We ran r2SCAN+SOC on Hf4NbC5 in I4/m and found that its density of states within about 0.2 eV of the Fermi energy is 0.184 states/eV per atom.
When the orthorhombic PtSnTe(100) surface in Pca21, No. 29 (6.5 Å film) is calculated with r²SCAN, the density of states within about 0.2 eV of the Fermi energy is 0.216 states/eV per atom.
When a (11-20) slab of TaCo2NiSi5 (about 8 Å thick (on the ordered crystal's own axes)) is calculated with N12, the density of states within about 0.2 eV of the Fermi energy is 0.515 states/eV per atom.
When HfTiFeIr in F-43m is calculated with r²SCAN, the density of states within about 0.2 eV of the Fermi energy is 0.417 states/eV per atom, the average band velocity magnitude at EF is 4.066 10⁵ m/s, the degree of spin polarisation around EF is 51.04 % and the largest single-site spin moment (m_max) is 1.835 μB.
We ran DFT-LDA on the (110) surface of HfTiSi4 in Pmma (7.6 Å film) and found that its density of states within about 0.2 eV of the Fermi energy is 0.421 states/eV per atom.
We ran optPBE-vdW on the (101) surface of CoPd4Al5 in P4/mmm (11.6 Å film) and found that its density of states within about 0.2 eV of the Fermi energy is 0.407 states/eV per atom, its degree of spin polarisation around EF is 4.02 % and its largest single-site spin moment (m_max) is 0.250 μB.
When trigonal TaWN2 in P3m1, No. 156 is calculated with r²SCAN, the density of states within about 0.2 eV of the Fermi energy is 0.564 states/eV per atom.
We ran vdW-DF-C09 on the tetragonal RuPt5(110) surface in P4/mmm, No. 123 (7.7 Å film) and found that its density of states within about 0.2 eV of the Fermi energy is 1.412 states/eV per atom.
We ran GGA-PBEsol on the hexagonal NbMn2(10-10) surface in P63/mmc, No. 194 (8.2 Å film) and found that its density of states within about 0.2 eV of the Fermi energy is 1.525 states/eV per atom.
When the rhombohedral Cu3Al2(10-11) surface in R-3m, No. 166 (7.0 Å film) is calculated with AM05 (remark: doubtful), the density of states within about 0.2 eV of the Fermi energy is 0.336 states/eV per atom.
We ran r²SCAN on the tetragonal NiAg2Cu4(100) surface in I4mm, No. 107 (5.5 Å film) and found that its density of states within about 0.2 eV of the Fermi energy is 0.496 states/eV per atom.
When the tetragonal Pd2Te(001) surface in I4/mmm, No. 139 (16.5 Å film) is calculated with HSE, the density of states within about 0.2 eV of the Fermi energy is 0.436 states/eV per atom.